Computed values

Formula & Space group & Case & Theory & Remark & Result \\
\hline
bare TiSi$_{2}$ (001) substrate (C54 phase) & - & C atom (bonded to 3 H and Al, and to Ti of the surface; one of 2 alike) of intact adsorbed AlMe2(OiPr), adsorption density 0.64 nm⁻² & r2SCAN+rVV10 & the thin slab distorts; the surface is metastable, as it has a lower form; a bond of the surface opens & minimum bond distance r$_{min}$(C–H) 1.10 angstrom; maximum C–H bond length 1.11 angstrom; bonded C–Al distance 2.05 angstrom; r(C_ads–Ti_surf) 2.65 angstrom; height relative to the topmost heavy atom of the surface before adsorption 2.5 angstrom \\
ruthenium monoaluminide & Pm$\bar{3}$m & Si-for-Ru substitution (SiRu), rich conditions defined by equilibrium with the elemental solids or by vacancy formation energies falling to zero, other intermetallic or compound phases disregarded & RPBE on r2SCAN geometries & not checked against measurements & Si impurity formation energy in the Ru-rich limit, referenced to bulk Si 0.73 eV; Si impurity formation energy in the Al-rich limit, referenced to bulk Si -0.54 eV \\
gaseous ReF3⁺ & - & quartet, cation of: rhenium trifluoride & ωB97X-D3(BJ) & - & harmonic wave number ν̃ of vibration 1 of 6 in order of increasing energy 151 cm-1; harmonic wave number ν̃ of vibration 2 of 6 in order of increasing energy 184 cm-1; harmonic wave number ν̃ of vibration 3 of 6 in order of increasing energy 189 cm-1; harmonic wave number ν̃ of vibration 4 of 6 in order of increasing energy 807 cm-1; harmonic wave number ν̃ of vibration 5 of 6 in order of increasing energy 808 cm-1; harmonic wave number ν̃ of vibration 6 of 6 in order of increasing energy 808 cm-1 \\
amorphous HfO$_{2}$ surface bearing 6.7 OH groups per nm² & - & reaction PH2(tBu) → PH(tBu)* + H* (PH2(tBu) = (tert-butyl)phosphine), A = 1.19 nm², P = 10 Pa & transition-state theory on rev-vdW-DF2//r2SCAN+rVV10 & this method missed its lab check on sticking probabilities; from a constrained structure, not a true saddle; one patch of a glass that a learned potential made; with estimated vibrations & common logarithm of the forward reaction rate coefficient (per second, from the adsorbed state) at 250 °C -5.5 \\
reaction SnCl$_{4}$(PH$_{3}$)(g) + e⁻ → SnCl$_{4}$⁺(g) + PH$_{3}$(g) + 2e⁻ & - & - & r2SCAN-D4//ωB97X-D3(BJ) & not checked against measurements & reaction threshold energy from thermochemistry at 0 K 11.14 eV \\
isolated V⁰–Br⁰ atom pair & - & lowest-lying state found, measured from the free-atom dissociation limit & scalar-relativistic ωB97M-V & not checked against measurements & E$_{int}$ at R = 0.6 Å 763.1 eV; E$_{int}$ at R = 0.7 Å 468.4 eV; E$_{int}$ at R = 0.8 Å 294.5 eV; E$_{int}$ at R = 0.9 Å 185.7 eV; E$_{int}$ at R = 1 Å 117.9 eV; E$_{int}$ at R = 1.1 Å 75.88 eV \\
isolated Ga⁰–Pb⁰ atom pair & - & Φ = V/V$_{C}$, with V$_{C}$ the bare-nucleus Coulomb repulsion, lowest electronic state found & scalar-relativistic r2SCAN & not checked against measurements; lacks spin-orbit coupling, which matters here & Coulomb screening function at an internuclear distance of 1.1 Å 0.00402; Coulomb screening function at an internuclear distance of 1.2 Å 0.00276; Coulomb screening function at an internuclear distance of 1.3 Å 0.00191; Coulomb screening function at an internuclear distance of 1.4 Å 0.00131; Coulomb screening function at an internuclear distance of 1.5 Å 0.000896; Coulomb screening function at an internuclear distance of 1.6 Å 0.000601 \\
gas-phase dissociation CuCp(OH2) → Cu(OH2) + Cp & - & - & r2SCAN-D4//ωB97X-D3(BJ) & not checked against measurements & bond strength (BDE, 0 K) 2.93 eV \\
S-adsorbed Al(111) (θ = 10.9 S/nm², initially adsorbate-free surface) & - & 0.83 nm² slab cell & r2SCAN+rVV10 & a rebuilt layer, which a real surface needn't reach; from a provisional projection & avg. ICOHP(Al–Al) of intact backbonds before modification (lifted surface Al bound to 3 added S) -2.21 eV; average back-bond ICOHP after modification (intact bonds to Al only, lifted surface Al coordinated to 3 added S) -4.46 eV \\
dissociative ionization of gas-phase ReO$_{2}$Br by electron impact to give ReO$_{2}$⁺ + Br + 2e⁻ & - & - & PBE0-D3(BJ)//ωB97X-D3(BJ) & not checked against measurements; a ground state's spin is unsure & reaction threshold energy from thermochemistry at 0 K 13.37 eV \\
SiH$_{3}$(NiPr$_{2}$) on fluorinated wurtzite ZnO(10$\bar{1}$0), surface F density 11.9 × 10¹⁴ cm⁻² & - & molecular adsorption, coverage 0.75 nm⁻² & rev-vdW-DF2//r2SCAN+rVV10 & not checked against measurements; the surface is metastable, as it has a lower form; a bond of the surface opens & binding energy to the surface (negative if bound) -1.18 eV \\
bare Cu(111) & - & reaction [C5H7O2]* + Hf(NMe2)4 → NMe2* + [C5H7O2]Hf(NMe2)3* (Hf(NMe2)4 = tetrakis(dimethylamido)hafnium) at a full inhibitor layer of acetylacetone (enol) (bound by Hacac → C5H7O2* + ½ H2; 2.7 per nm²), 1.48 nm² cell & rev-vdW-DF2//r2SCAN+rVV10 & not checked against measurements; a product has no bond to the surface, and might desorb & reaction energy to the adsorbed products, relative to the separated reactants -1.57 eV \\
α-cristobalite SiO2(101) with 4.9 single silanols per nm² & - & C atom (in a molecule with no bond to the surface; bonded to 2 O and C) of intact adsorbed tBuCOOH, coverage 0.61 per nm² & r2SCAN on r2SCAN+rVV10 geometries & - & atoms-in-molecules (AIM) charge on C in the ground state 1.58 e; net Bader charge of the core-ionized carbon atom, core-hole charge included 0.49 e; Bader electron gain ΔN of the adsorbate in response to core ionization (overestimates the transferred charge) 0.10 \\
aluminium nitride & - & Zr-for-Al substitution (ZrAl), lowest-energy configuration for each charge state & DD-r2SCAN & not checked against measurements & relaxation volume ΔV$_{rel}$ of the 0 charge state 9.7 Å³; slope of the defect formation energy versus biaxial strain in the (001) plane (tensile positive) for charge state 0 -286 meV/%; lowest slope of formation energy vs. tensile strain among defect orientations, uniaxial stress along [100], charge 0 -125 meV/%; dE_f/dε for uniaxial stress ∥ [100] (ε > 0 in tension, q = 0, max. over orientations) -90 meV/% \\
cyclo[C(CH3)CH2CH2CH2CH2] adsorbed on Si-terminated ZrSi2(021) (axes c < a < b) & - & - & rev-vdW-DF2 & this method missed its lab check & formation energy relative to CH$_{4}$(g) and H$_{2}$(g) 3.60 eV \\
wurtzite AlN with 4.17% Sr and 4.17% Sn on the cation sublattice & - & 0 GPa, Al$_{44}$Sr$_{2}$Sn$_{2}$N$_{48}$ quasirandom supercell, single configuration & r2SCAN+rVV10 & - & cell volume per cation 21.74 Å³; c/a lattice parameter ratio 1.600; average internal structural parameter u 0.3825 \\
fluorite calcium difluoride & - & Mg interstitial ($\mathrm{Mg_{i}}$), μ$_{i}$ = μ$_{i}$(pure element) for every species & HSE06 & a lower state may be missing; not checked against measurements & formation energy (E$_{F}$ = E$_{g}$/2) -0.95 eV; stable charge state q at midgap E$_{F}$ 2 e; formation energy at the VBM for charge state +2 -10.39 eV \\
the reaction Ta((CH3)3CN)N* → TaN* + (CH3)3CN* on N-terminated ε-TaN(10-11) & - & - & harmonic transition-state theory on optB88-vdW//rev-vdW-DF2 & the same calculation in rev-vdW-DF2 missed its lab check on barriers; no saddle, and the path may rise further & log10 of the rate constant of the forward reaction in s⁻¹ at 200 °C -0.1; log10 of the rate constant of the forward reaction in s⁻¹ at 300 °C 2.0; log10 of the rate constant of the forward reaction in s⁻¹ at 400 °C 3.5; log10 of the site-normalized backward rate constant in s⁻¹ at unit coverages, 300 °C -0.3 \\
P42/nmc ZrO$_{2}$ containing 12.5 cation% Y, 6.25 cation% Si and compensating vacancies on 3.12% of O sites & - & 0 GPa, Zr$_{26}$Y$_{4}$Si$_{2}$O$_{62}$ quasirandom supercell, single configuration & LDA & the same calculation in r2SCAN+rVV10 missed its lab check & total energy relative to the ferroelectric orthorhombic phase (Pca21) -84.8 meV per formula unit \\
Ca-substituted perovskite SrTiO$_{3}$ (4 Ca on Sr sites per 8 formula units) & - & one quasi-random cell, (001) film at -2% biaxial strain, space group P42mc, pseudocubic axes a ≤ b, single domain at 0 K and fixed strain & r2SCAN+rVV10 with PBEsol's Born charges and ε∞ & this method missed its lab check; the perovskite cell's tilts and polarity may come from its cation order; for one orientation of the dopants; the cell is polar, so this may be a frozen ferroelectric's response; r2SCAN+rVV10 missed a lab check of how strain shifts anatase's soft mode; omits the quantum motion that keeps real SrTiO3 non-polar & out-of-plane ΔP at 1 MV/cm (softer polarity) 3.31 μC cm⁻²; energy-storage density W at 1 MV/cm normal to the film in the softer sense 1.69 J/cm³ \\
gaseous GaMe(dmae)⁺ & - & singlet, cation of: (2-dimethylaminoethoxo)(methyl)gallium & ωB97X-D3(BJ) & - & ZPE correction 5.004 eV \\
amorphous InGaZnO4 of low density (4.75 g/cm³) & - & O atom (bonded to 3 Ga; 3.99 Å from the defect) at an O vacancy holding one H (charge -1; as H on metal; the missing O was bonded to 1 In, 2 Ga and 1 Zn; nearest metals Ga at 1.9 Å, Ga at 2.2 Å, In at 2.3 Å, Ga at 2.9 Å and Zn at 3.0 Å) & r2SCAN & not checked against measurements; a learned potential made the glass; metals trap two of the electrons, and in HSE06 such forms are almost never as stable as charge +1; without the cell's charged background, about 0.2 eV higher per unit of positive charge; with the core hole its sign may differ & initial-state ΔBE(O 1s) vs. the O mean in the defect-free film -0.27 eV; O 1s BE shift (initial state only, same atom, defective minus pristine) 0.30 eV \\
Co_Ni at the Σ5(310)[001] STGB in NiAl (CsCl structure) & - & with 1.29 solute atoms per square nanometre & LDA + Landauer transport & the same calculation in r2SCAN missed its lab check on pure metals' clean boundaries; the solute hardly binds there; the solute's site lies off the boundary plane; what a magnetic solute adds depends strongly on the functional; the functionals differ on the solute's moment; may not be converged; its magnetic state is unsure & solute-induced increase in specific grain boundary resistance 0.053 fΩ m²; area-normalized resistance 0.602 fΩ m²; average electron reflection coefficient 37.8 %; Landauer conductance per unit area 0.6276 ×10¹⁵ S/m² \\
beta-trisilicon tetranitride & - & B–H defect pair ($\mathrm{B_{Si}}$–$\mathrm{H_{i}}$), charge 0, C1 symmetry, local vibrational mode: the 3rd highest of 4, mainly a stretch of N-B & r2SCAN & may lie within the host's longitudinal optical band & mode kinetic energy fraction on the defect B 0.41; fractional contribution to the kinetic energy of the mode from one nitrogen atom located 1.47 Å from the defect boron 0.23; mode kinetic energy fraction on the defect H 0.06; fractional contribution to the kinetic energy of the mode from one nitrogen atom located 1.50 Å from the defect boron 0.04; fractional contribution to the kinetic energy of the mode from one nitrogen atom located 1.52 Å from the defect boron 0.02; vibration angle of the defect's B atom with respect to the c-axis 78 degrees \\
dimerized Si(100)-(2×1) surface saturated with one H atom per dimer atom & - & reaction HfCpCl3 → Hf(C5H5)Cl2* + Cl* (opening one of the surface's Si-Si bonds; HfCpCl3 = trichloro(cyclopentadienyl)hafnium), in-plane cell area 1.18 nm² & r2SCAN+rVV10 & not checked against measurements & reaction energy to the adsorbed products, relative to the separated reactants 0.52 eV \\
one N atom replacing one O atom in amorphous In-Ga-Zn oxide (In:Ga:Zn atomic ratio 2:1:3) & - & at the oxygen site bound to zinc at 1.88 and 1.92 Å and to indium at 2.04 Å before defect formation & HISS & a learned potential made the glass; not checked against measurements, and a related check on crystals missed; a single hole may be bound too weakly; one site in one model & (0/−) charge transition level below the CBM 0.38 eV; (0/−) charge transition level above the VBM 2.82 eV \\
amorphous Ta$_{2}$O$_{5}$ surface bearing 4.7 OH groups per nm² & - & tetrakis(ethylmethylamido)hafnium adsorbed, in-plane cell area 1.27 nm² & transition-state theory on r2SCAN+rVV10 & not checked against measurements; crowded by its periodic images; one patch of a glass that a learned potential made; the slab has a lower form & k$_{B}$ T² d ln k$_{des}$/dT for molecular desorption at 250 °C 1.96 eV; log10 of the prefactor of molecular desorption in s⁻¹ at 250 °C 22.3; log10 k$_{des}$ (k$_{des}$ in s⁻¹) for desorption of the intact molecule at 150 °C -1.1; log10 k$_{des}$ (k$_{des}$ in s⁻¹) for desorption of the intact molecule at 250 °C 3.4; log10 k$_{des}$ (k$_{des}$ in s⁻¹) for desorption of the intact molecule at 350 °C 6.4; log10 k$_{des}$ (k$_{des}$ in s⁻¹) for desorption of the intact molecule at 450 °C 8.6 \\
gas-phase dissociation SiH(OEt)2⁻ → SiH(OEt)⁻ + OEt & - & - & ωB97M-V//ωB97X-D3(BJ) & not checked against measurements; a structure keeps a stray imaginary mode & dissociation energy at 0 K 4.26 eV \\
the reaction Sc(Me-amd)Cp2* → Sc(CH3NC(CH3)NCH2)Cp2* + H* on Al/Sc-terminated Al3Sc(111) & - & Me-amd: N,N'-dimethylacetamidinate & optB88-vdW//rev-vdW-DF2 & this method puts whole depositions too far uphill & surface reaction energy ΔE, each adsorbate in its own cell -0.18 eV \\
amorphous In-Ga-Zn oxide (In:Ga:Zn = 2:1:1) & - & nearest metal to an H on metal at an O vacancy holding one H (charge +1) & r2SCAN ΔSCF & not checked against measurements; a learned potential made the glass; without the cell's charged background, about 0.2 eV higher per unit of positive charge; some sites include a lasting rearrangement of the glass & mean In 3d core-level binding-energy shift over 7 In sites (relative to the In mean in the defect-free film) 0.17 eV; In 3d XPS binding-energy shift from the element's average in the defect-free film (lowest of 7 sites occupied by In) -0.11 eV; In 3d BE shift vs. the defect-free film's In mean (highest of 7 sites occupied by In) 0.35 eV; mean Zn 2p core-level binding-energy shift over 6 Zn sites (relative to the Zn mean in the defect-free film) 0.42 eV; Zn 2p XPS binding-energy shift from the element's average in the defect-free film (lowest of 6 sites occupied by Zn) 0.18 eV; Zn 2p BE shift vs. the defect-free film's Zn mean (highest of 6 sites occupied by Zn) 0.83 eV \\
amorphous In-Ga-Zn-O (In:Ga:Zn = 2:2:1) & - & O atom (bonded to 2 In and 2 Ga at 1.88 to 2.40 Å), quenched structure 4, no defects & HSE06 on r2SCAN geometries & such values missed their lab check; a learned potential made the glass; the sign means little, as η is near 1 & NQCC C_Q for ¹⁷O 1.44 MHz \\
β-Ga2O3 & C2/m & C on O's site next to F on O's site, charge 0, spin 1/2, on the O site with 3 Ga at a mean 1.91 Å and the O site with 3 Ga at a mean 1.87 Å, about C1 symmetry, nucleus: Ga with 1 C at 1.88 Å and 3 O at 1.92 to 1.99 Å, 1.88 Å from the atom with the most spin & HSE06 & this charge is never the stable one; the isotropic part lacks core polarization & Fermi contact term for ⁶⁹Ga -248 MHz; anisotropic part (A∥ − a$_{iso}$)/2 of the ⁶⁹Ga hyperfine interaction 7.37 MHz \\